Calculated properties

Crystal & Theory & Remark & Reaction enthalpy at 298 K [kJ/mol] \\
\hline
gas-phase reaction Hf(N(CH3)2)3Cp → Hf(N(CH3)2)3 + Cp & r²SCAN-D4//PBE0-D3(BJ) & not checked against measurements & 395.7 \\